First-principles data

[HSEsol] tetragonal HgBe3Te4 (space group I-42m): calculated bandgap energy = 1.9 eV
[hybrid DFT (HSE06)] Mg4MnTe4S (space group I-4): calculated bandgap energy = 3.2 eV